PET-MAD, on structures that it relaxed and DFT didn't gives the (100) surface of NiSb3 (space group Im-3) (remark: on the second side of (100), next to Ni) an E_a(CH4(g) dissociative adsorption, MLIP//MLIP) of 1.38 eV, a CH4 dissociation barrier from the adsorbed state, with energies and relaxed structures from a machine-learned interatomic potential of 1.58 eV and a CH4 dissociation TS energy from a machine-learning potential on structures it optimized of 1.38 eV.
PET-MAD, on structures that it relaxed and DFT didn't gives the (100) Ce1 O8 Pb1 V2 surface (space group I-4m2, #119) (remark: on (100), with the saddle 0.05 eV below the gas) an E_a(CH4(g) dissociative adsorption, MLIP//MLIP) of 0.00 eV.
PET-MAD, on structures that it relaxed and DFT didn't predicts that the (21-31) In12 Pt7 Sr2 surface (space group P-6, #174) (remark: on the Pt2In side of (21−31), next to Pt) has an E_a(CH4(g) dissociative adsorption, MLIP//MLIP) of 0.95 eV, a CH4 dissociation barrier from the adsorbed state, with energies and relaxed structures from a machine-learned interatomic potential of 1.26 eV, a CH4 dissociation TS energy from a machine-learning potential on structures it optimized of 0.95 eV and an E_ads(dissociated CH4, adjacent fragments, MLIP//MLIP) of 0.32 eV.
PET-MAD, on structures that it relaxed and DFT didn't predicts that the (100) Al1 O9 V3 surface (space group C2/c, #15) (remark: on (100), C next to Al, H to Al and O) has an E_a(CH4(g) dissociative adsorption, MLIP//MLIP) of 1.18 eV, a CH4 dissociation barrier from the adsorbed state, with energies and relaxed structures from a machine-learned interatomic potential of 1.53 eV and a CH4 dissociation TS energy from a machine-learning potential on structures it optimized of 1.18 eV.
PET-MAD, on structures that it relaxed and DFT didn't gives the (10-11) surface of Y3Pd2 (space group R-3) (remark: on (10−11), next to Y) an E_a(CH4(g) dissociative adsorption, MLIP//MLIP) of 0.464 eV, a CH4 dissociation barrier from the adsorbed state, with energies and relaxed structures from a machine-learned interatomic potential of 0.77 eV, a CH4 dissociation TS energy from a machine-learning potential on structures it optimized of 0.46 eV and an E_ads(dissociated CH4, adjacent fragments, MLIP//MLIP) of -1.03 eV.